DFT results

Compound	Case	Functional	Remark	Fermi-level density of states of cation layer 1 [per eV per cation]	Fermi-level density of states of cation layer 2 [per eV per cation]	Fermi-level density of states of cation layer 3 [per eV per cation]	Fermi-level density of states of cation layer 4 [per eV per cation]
short-circuited capacitor of (001)-oriented monoclinic HfO₂ (space group P21/c) with (0001)-oriented ruthenium electrodes	8 cation planes thick, clamped to the polar phase's lattice, twofold axis a along the polar phase's long axis, hcp Ru strained to fit the film, abrupt single-domain model, planes counted from an interface, mean of both sides	r2SCAN+rVV10	not checked against measurements; the electrode is strained by up to 6.4%	0.11	0.0039	0.00025	1.5e-05